DFT results

According to scalar-relativistic CCSD(T), a pair of neutral Ca and Cu atoms in vacuum (lowest electronic state found, classical scattering, repulsive part of the potential, vs. center-of-mass energy) (remark: not checked against measurements) has a diffusion cross section at 100 eV of 3.22 Å², a diffusion cross section at 300 eV of 1.90 Å², a diffusion cross section at 1000 eV of 1.01 Å² and a diffusion cross section at 3000 eV of 0.507 Å².